Computed values

Sc3RuPt2(110) surface in #123, 9.3 Å thick film
functional: HSE06 hybrid DFT
theoretical energy gap: 0.00 eV

Ga2AlN2As(100) surface in #44, 6.8 Å thick film
functional: r2SCAN meta-GGA
theoretical energy gap: 0.00 eV